DFT results

DFT (PBEsol) run on Σ = 3 asymmetrical [1-10] tilt boundary (77-8)/(-1-14) in b.c.c. molybdenum (remark: the same calculation in r2SCAN missed its lab check) finished: γ_GB = 0.945 J m-2
binary-encounter-Bethe (BEB) theory on Hartree-Fock orbitals with an ωB97M-V threshold run on gaseous IrOBr4, name: tetrabromooxoiridium (remark: not checked against measurements; its ionization threshold is unsure; Hartree-Fock's electronic state may differ from DFT's) finished: electron-impact total ionization cross section (TICS) at 10 eV = 0.0149 Å², electron-impact total ionization cross section (TICS) at 12 eV = 0.866 Å², electron-impact total ionization cross section (TICS) at 15 eV = 3.61 Å², electron-impact total ionization cross section (TICS) at 20 eV = 8.48 Å², electron-impact total ionization cross section (TICS) at 30 eV = 14.8 Å², electron-impact total ionization cross section (TICS) at 50 eV = 19.7 Å²
HSE06 on r²SCAN geometries run on amorphous form of InGaZnO4, Ga atom (bonded to 4 O at 1.83 to 1.93 Å) (the lower in coupling of 2 such), defect-free, quenched sample 3 (remark: such values missed their lab check; a learned potential made the glass) finished: C_Q(⁷¹Ga) = 11.2 MHz
DFT (PBEsol) run on zirconium trialuminide (Al3Zr) in I4/mmm, #139, Zr randomly substituted for Al, D023 structure, 5.8 per 100 lattice sites, or 8% of the Al sites finished: typical Zr–Zr nearest-neighbor distance = 2.99 Å, typical distance d(Zr–Al) to the closest Al atom = 2.82 Å, typical Al–Al nearest-neighbor distance = 2.83 Å
r²SCAN+rVV10 run on AP-stacked bilayer HfS2 along the sliding path from AbC AcB to AbC BaC, at +4% biaxial strain, sites lettered from the bottom, anions in capitals (remark: this method missed its lab check) finished: domain wall width w_shear (FK model) = 4.70 nm
DD-PBE0 on HSE06 geometries run on monoclinic hafnia in P21/c, #14, Ru on the Hf site (Ru_Hf), charge -3, spin 1/2, about C1 symmetry, nucleus: O with 3 Hf at 2.04 to 2.20 Å and 1 Ru at 2.06 Å, 2.06 Å from the atom with the most spin (remark: this charge is never the stable one) finished: isotropic hyperfine parameter a for ¹⁷O = 1.58 MHz, axial component of the ¹⁷O hyperfine tensor, (A∥ − A_iso)/2 = -0.58 MHz, ¹⁷O quadrupole coupling constant = -1.51 MHz, local spin population from Voronoi analysis = 0.004 electrons
ωB97M-V//PBE0-D3(BJ) run on gas-phase reaction [IrCl(CO)2]2 → 2 IrCl(CO)2 (remark: not checked against measurements) finished: ΔH_diss at 298 K = 236.0 kJ mol⁻¹, Gibbs energy change on reaction at 298 K and 1 bar = 176 kJ mol⁻¹, Gibbs energy change on reaction at 500 K and 1 bar = 133 kJ mol⁻¹, Gibbs energy change on reaction at 700 K and 1 bar = 91 kJ mol⁻¹
ωB97X-D3(BJ) run on gaseous Rh(EtCp)(C2H4)⁻, doublet, anion of: (ethylcyclopentadienyl)(ethylene)rhodium finished: zero-point vibrational energy = 5.211 eV
rev-vdW-DF2//r²SCAN+rVV10 run on OH-terminated anatase TiO2(001) with 4.7 terminal OH groups per nm², reaction O-H* + InMe3 → O-InMe2* + CH4 (first ligand exchange), 1.28 nm² cell (remark: not checked against measurements) finished: ΔE_ads before reaction (negative if bound) = -0.77 eV, ΔE_rxn from the separated reactants to the separated products, at the most favourable site found = -2.19 eV
HSE06 on r²SCAN geometries run on a-Ga-Zn-O (cation ratio Ga:Zn = 1:5), H atom (neighbours Zn at 1.72 Å (which has 3 O), Zn at 1.75 Å (3 O), Zn at 2.00 Å (2 O); nearest O at 2.49 and 2.79 Å) at an O vacancy holding one H (charge -1; as H on metal; the missing O was bonded to 4 Zn; nearest metals Zn at 1.4 Å, Zn at 1.6 Å, Zn at 1.8 Å, Zn at 2.2 Å and Zn at 3.6 Å) (remark: such values missed their lab check, which had only other elements; a learned potential made the glass; metals trap two of the electrons, and in HSE06 such forms are almost never as stable as charge +1) finished: ²H QCC (C_Q) = -0.040 MHz, EFG asymmetry parameter η = 0.15
PBEsol ΔSCF on r²SCAN geometries run on W(110)/m-HfO2(010)/W(110) stack with 5.6 extra O atoms per nm², Hf atom (bonded to 5 O at 2.02 to 2.13 Å and 1 N at 2.13 Å; bonded to the added N; 2.9 Å into the monoclinic HfO2(010) from the electrode's outer plane) at N on O's site (1.7 Å into the monoclinic HfO2(010) from the electrode's outer plane) in a stack (remark: atoms' shifts narrowly missed their lab check; one small model of the interface; a final state screened by an electron from the metal, up to 1 eV under the poorly screened one; the oxide's binding energies are probably too high) finished: Hf 4f core-level shift relative to the free HfF4 molecule (solid BE from E_F, molecular BE from E_vac) = -8.79 eV
binary-encounter-Bethe (BEB) theory on Hartree-Fock orbitals with an ωB97M-V threshold run on gaseous AlH(NMe2), name: (dimethylamido)hydridoaluminium (remark: not checked against measurements) finished: electron-impact total ionization cross section (TICS) at 50 eV = 11.1 Å², electron-impact total ionization cross section (TICS) at 70 eV = 11.5 Å², electron-impact total ionization cross section (TICS) at 100 eV = 10.9 Å², electron-impact total ionization cross section (TICS) at 200 eV = 8.43 Å², electron-impact total ionization cross section (TICS) at 500 eV = 4.84 Å², electron-impact total ionization cross section (TICS) at 1000 eV = 2.91 Å²